rev-vdW-DF2 gives the reaction CH3OH* → CH3* + OH* on Ir(111) precovered with 2.5 Me-amd per nm² (1.61 nm² cell, Me-amd: N,N'-dimethylacetamidinate) (remark: a lower path, on which other bonds change too, may exist) a C-O bond length in the transition state (breaking bond) of 2.21 Å, a rigid-slab imaginary frequency at the first-order saddle point, given as a positive number of 467 cm⁻¹, a net Bader charge of the adsorbate at the transition state of -0.30 e and a ΔZPE‡ (forward) of -0.12 eV.
harmonic transition-state theory on r2SCAN+rVV10//rev-vdW-DF2 predicts that the reaction Al(CH3CH(CH2)CH3)2(hfac)* → Al(CH3CH(CH2)CH3)2* + hfac* on Al/Cu-terminated θ-CuAl2(101) (hfac: hexafluoroacetylacetonate) (remark: the same calculation in rev-vdW-DF2 missed its lab check on barriers; the surface itself rearranges; DFT didn't follow the whole path) has a lg(k_fwd/s⁻¹) at 200 °C of 2.4, a lg(k_fwd/s⁻¹) at 300 °C of 4.6, a lg(k_fwd/s⁻¹) at 400 °C of 6.1, a 300 °C reverse rate constant per site at unit coverages, log10(k/s⁻¹) of 6.6 and a log10 of the reactive uptake coefficient per gas-surface collision at T = 300 °C of 0.0.
HSE06 gives the Vac_O–La_Hf center in ordered Hf₀.₅Zr₀.₅O₂ in Pc (polar orthorhombic phase, Hf and Zr in alternate (001) planes, charge 0, spin 1/2, on the O site with 2 Hf and 1 Zr at a mean 2.11 Å, about C1 symmetry, nucleus: O with 1 Hf at 2.10 Å, 2 Zr at 2.13 to 2.26 Å and 1 La at 2.49 Å, 5.95 Å from the atom with the most spin) a ¹⁷O principal hyperfine coupling constant (smallest in magnitude) of -7.18 MHz, a ¹⁷O principal hyperfine coupling constant (middle by magnitude) of -7.19 MHz, a ¹⁷O principal hyperfine coupling constant (largest in magnitude) of -10.7 MHz and a core contribution to the ¹⁷O Fermi contact term of 0.78 MHz.
rev-vdW-DF2 predicts that the band of the O-H stretch of weakly hydrogen-bonded OH bonded to Hf and Si (one mode per cell) at the reacting site after the step B-O-H* + HfCl4 → B-O-HfCl3* + HCl (earlier: BCl3 binds at O-H and loses Cl as HCl, then H2O replaces the grafted group's Cl with OH, releasing HCl (twice)) on α-cristobalite SiO₂(101) surface with 4.9 single silanol groups per nm² (lateral cell size 1.6 nm²) (remark: not checked against measurements; the product may have lower forms) has a per-cell infrared absorption intensity for light polarized normal to the surface of 56 km/mol.
r2SCAN gives (V_N + O) near the interface of polar-oriented Al₀.₂₅Ga₀.₇₅N with overlying Si₃N₄ (1.4 Å from the N-face Al₀.₂₅Ga₀.₇₅N (000-1) interface (interface 2) into the amorphous Si₃N₄) (remark: one site in one model; shallow levels aren't counted) a lowest-energy charge state with the Fermi level at the Al₀.₂₅Ga₀.₇₅N valence band edge of 1 e and a thermodynamically stable charge state at EF = E_CBM in Al₀.₂₅Ga₀.₇₅N of -1 e.
optB86b-vdW predicts that the CdCl₂ (top)/SnSe₂ (bottom) bilayer with antiparallel alignment and AbC AcB stacking (sites labeled bottom to top, uppercase for anions and lowercase for cations, strained to the same lattice parameter) (remark: not checked against measurements) has an out-of-plane potential difference (top minus bottom, in vacuum) of 75.3 mV, an interlayer shear mode of rigid layers of 15.0 cm⁻¹ and an interlayer breathing mode frequency in the rigid-layer approximation of 29.0 cm⁻¹.
r2SCAN predicts that Br migration by the interstitial mechanism in rhombohedral LaAlO3 in R-3c (path: the lowest for long-range travel, charge +1) (remark: an unconfirmed saddle; not checked against measurements) has an E_mig of 1.57 eV.
ωB97M-V/SMD//B3LYP-D4 predicts that the aqueous cleavage of the W-N bond of WO2(OH)-NHWO2OH (a cluster model of the oxidised surface of a nitride of W) by H3PO4 (3 further explicit waters, etchant at 1 mol/L, a path on which the metal first binds the new group) (remark: this method missed its lab check; the vibrations don't confirm a saddle; includes the metal's uptake of water; the metal may hold too few waters; forms with a further bridge, which can be much lower, were left out) has an electronic energy of the third transition state (W–N bond breaking) with respect to the separated reactants of -119.7 kJ/mol.
ωB97M-V/SMD//B3LYP-D4 with no outer waters gives the aqueous conversion of [Ag(C₂H₇NO)(H₂O)]⁺ and C₂H₇NO into [Ag(C₂H₇NO)₂]⁺ and H₂O (ligand, in any protonation state: ethanolamine) (remark: this method missed its lab check; the method's mean absolute error on like measurements is 9.3 log units) a base-10 logarithm of the binding constant K at 25 °C of 5.4 and a standard reaction Gibbs energy at 25 °C of -31.1 kJ/mol.
HISS gives the O_N–Li_Ga center in GaN (gallium mononitride) (μ_tot(q = 0) = 1 μB, μ_tot(q = -1) = 0 μB) (remark: such values missed their lab check) a vertical PL energy, conduction band electron captured by the defect at q = 0 of 1.96 eV, a vertical excitation energy from the defect level to the CBM, initial charge state -1 of 3.76 eV, an Eem for hole capture at q = -1 (vertical, if radiative) of 0.30 eV and an E_abs for hole photoemission to the valence band from q = 0 (vertical) of 2.10 eV.
r2SCAN on r2SCAN+rVV10 geometries predicts that a surface Y atom (bonded to 5 O, and to Cl of the adsorbate; 1.3 Å below the adsorbate-free surface's top heavy atom; one of 2 alike) beside intact adsorbed MoO2Cl2 on C-type (bixbyite) Y₂O₃(111) without adsorbates (coverage 0.52 × 10¹⁴ cm⁻²) (remark: partly dissociated, with a bond stretched by over 18%; at best metastable, as a reacted form is lower) has a net Bader charge of the yttrium atom in the ground state of 2.14 e, an Y Bader charge (core-hole state, incl. hole charge) of 2.45 e and a range of initial-state Y 3d5/2 core-level shifts among like atoms (max − min) of 0.11 eV.
HSE06-D3(BJ) on r2SCAN+rVV10 geometries gives one Ar atom on free-standing monolayer 1H-MoS2 with a hole of one ring (three Mo and three S columns) (remark: r2SCAN+rVV10 missed its lab check on the few such cases measured; the empty sheet may be in a higher spin state) a physical adsorption energy (negative = energetically favorable) of -0.330 eV.
G0W0@ωB97X-D3(BJ)//ωB97X-D3(BJ) gives gaseous IrF3 (name: iridium trifluoride) (remark: not checked against measurements) an IE of occupied level 13, numbered from the top with degenerate levels merged of 17.2 eV, an IE of occupied level 14, numbered from the top with degenerate levels merged of 18.0 eV, an IE of occupied level 15, numbered from the top with degenerate levels merged of 18.3 eV, an IE of occupied level 16, numbered from the top with degenerate levels merged of 18.8 eV, an IE of occupied level 17, numbered from the top with degenerate levels merged of 36.4 eV and an IE of occupied level 18, numbered from the top with degenerate levels merged of 37.2 eV.
PBEsol on HSE06 geometries gives N on O's site next to Ti on In's site in bixbyite In2O3 in Ia-3 (charge +3, spin 1/2, on the In site with 6 O at a mean 2.19 Å, about C1 symmetry, nucleus: O with 1 N at 1.34 Å and 1 Ti at 1.98 Å, 1.34 Å from the atom with the most spin) an isotropic part of the ¹⁷O hyperfine tensor of -11.2 MHz, an axial component of the ¹⁷O hyperfine tensor, (A∥ − A_iso)/2 of -44.4 MHz, a ¹⁷O CQ of -8.70 MHz and an atomic spin population (Voronoi partitioning) of 0.269 electrons.
r2SCAN+rVV10//rev-vdW-DF2 gives the reaction Ru(EtCp)(dmpd)* + O* → Ru(dmpd)* + cyclo[C(CH2CH3)(O)CHCHCHCH]* on Ru(10-15) precovered with 5.9 O per nm² (1.69 nm² cell, dmpd: 2,4-dimethylpentadienyl) (remark: the same calculation in rev-vdW-DF2 missed its lab check on clean surfaces' barriers; the layer rearranges into a higher form than its reference, and a lower one may exist; the barrier may be far too high, as the path may not begin at the reactant's lowest pose; the search may have missed a lower arrangement of the layer; the barrier may be too low, as DFT didn't follow the whole path; DFT didn't follow the whole path; the saddle is mainly another motion than the bond's breaking) an activation barrier with respect to the separately adsorbed reactants of 3.56 eV.
r2SCAN + transition-state theory with a kT/h prefactor predicts that an O vacancy in the interfacial region between Al₂O₃ and the In-terminated InAs(001) substrate (0.4 Å into the amorphous Al2O3 from interface 1, the upper cation-terminated (001) face of InAs against Al2O3, total charge +1, reaction: H in the O vacancy → the vacancy + H on a nearby anion) (remark: one path at one site in one model; an end point may not be fully relaxed; may include a change elsewhere in the stack; not checked against measurements) has a log10 of the forward rate constant (s⁻¹) from the ZPE-corrected barrier at 125 °C of -8.2, a log10 of the forward rate constant (s⁻¹) from the ZPE-corrected barrier at 400 °C of 0.7, a log10(k_rev/s⁻¹) with zero-point energy correction at 125 °C of 3.0 and a log10(k_rev/s⁻¹) with zero-point energy correction at 400 °C of 7.3.
r2SCAN with HSE06 band edges gives Mn_Ta in ferroelectric lithium metatantalate in R3c (under the most favourable growth conditions for the dopant, Δμ_Mn = -4.14 eV and Δμ_Ta = -8.3 eV relative to the elemental phases) (remark: not checked against measurements) a formation energy with the Fermi level at midgap of 1.04 eV.
ωB97X-D3(BJ) predicts that the transition state of the gas-phase protolysis Ru(CH3)Cp(CO)2 + HCOOH → Ru(HCOO)Cp(CO)2 + CH4 (reaction step 1 of 2 on the singlet potential energy surface) has a Ru-C bond length (bond that breaks during the reaction) of 2.34 Å, a Ru-C Mayer bond order (bond broken by the reaction) of 0.55, a H-O bond length (bond that breaks during the reaction) of 1.54 Å, a H-O Mayer bond order (bond broken by the reaction) of 0.24, a Ru–O distance (bond formed in the reaction) of 3.07 Å and a Ru-O MBO (bond formed on reaction) of 0.04.
PBEsol predicts that C diffusion along the Σ5 (001) twist grain boundary in bcc Mo (remark: the same calculation in r2SCAN missed its lab check) has an activation enthalpy of diffusion in the [310] direction, including any defect formation enthalpy of 1.92 eV, an activation enthalpy of diffusion in the [-130] direction, including any defect formation enthalpy of 1.92 eV, a minimum activation energy over directions, referenced to bulk diffusion of 0.59 eV and a Qgb,min − Q_bulk + E_seg of -2.30 eV.
optB86b-vdW on r2SCAN geometries predicts that Pd migration by the interstitial mechanism in ZrC in Fm-3m (remark: not checked against measurements) has a migration barrier in all three dimensions of 2.10 eV, a highest saddle-point energy along the Pd diffusion path relative to bulk Pd of 8.02 eV, an energy of the true interstitial relative to the lowest-energy configuration, in which it occupies a host site of 1.60 eV and a direct interstitial hopping barrier (no intermediate substitutional configuration) of 0.51 eV.
r2SCAN predicts that MgZnO₂ in space group Pmc2₁ doped to 1.3×10²¹ cm⁻³ with Si on the Mg sublattice (6.25% of sites) (atomically ordered alloy, neutral dopants on a regular lattice, r2SCAN cell of the dopant-free crystal, SOC off) (remark: the same calculation in HSE06 missed its lab check) has a calculated band gap change of the undoped host at the same electron concentration in a jellium background of -0.061 eV, a blue shift of the absorption edge of the undoped host at the same electron concentration in jellium of 1.540 eV, an optical mass m_opt with the donors replaced by host atoms and jellium at the same free-electron count of 0.599 m0 and an unscreened plasma frequency of the undoped host with the same number of electrons in a jellium background of 2.47 eV.
PBEsol on r2SCAN geometries gives Zn solute in ZrB₂ (zirconium boride) in P6/mmm (Δμi ≤ 0 and vacancy E_f ≥ 0 as the only bounds on the rich limits, no limits from other compounds) (remark: the same calculation in r2SCAN missed its lab check; may not be converged with the cell's size; this route is in doubt) an equilibrium activation energy for diffusion by the Zr vacancy mechanism, relative to its most stable site (Zr-rich limit) of 13.95 eV and an activation energy for Zr-vacancy-mediated diffusion at equilibrium under B-rich conditions, referenced to the most stable site of 7.20 eV.
r2SCAN+rVV10//rev-vdW-DF2 gives the splitting of surface-bound SiH₃N(CH₃)₂ into adsorbed SiH₂N(CH₃)₂ and one hydrogen adatom on the silicon-terminated (112) face of tetragonal MoSi₂ precovered with 6.5 bromine atoms per square nanometer (simulation cell of 1.24 nm² in the surface plane) (remark: the same calculation in rev-vdW-DF2 missed its lab check on clean surfaces' barriers; the layer has a lower arrangement that the search missed; the surface itself rearranges) an energy of the activated complex relative to the reactant in the gas phase of 0.53 eV and a change in transition-state energy from the clean surface, with both energies relative to the gas of 1.44 eV.
r2SCAN predicts that an O atom (bonded to 3 In and 1 Zn; 3.74 Å from the defect) at an O vacancy (charge 0; the missing O was bonded to 3 In and 1 Ga; nearest metals In at 1.7 Å, In at 2.3 Å, Ga at 2.5 Å, Ga at 2.8 Å and In at 2.8 Å) in amorphous 2:3:1 indium-gallium-zinc oxide (remark: such values missed their lab check; a learned potential made the glass) has a C_Q(¹⁷O) of 1.46 MHz and an EFG asymmetry parameter η of 0.07.